rev-vdW-DF2 run on Cu(hfac)(cod) adsorbed on Al/Cu-terminated η2-CuAl(001) (axes b < c < a), cod: 1,5-cyclooctadiene, hfac: hexafluoroacetylacetonate (remark: an adsorbed state has a lower form, perhaps behind a barrier; some starts fell apart, so it may be short-lived) finished: length of the longest O-C bond within the adsorbed species = 1.44 Å, length of the longest C-F bond within the adsorbed species = 1.38 Å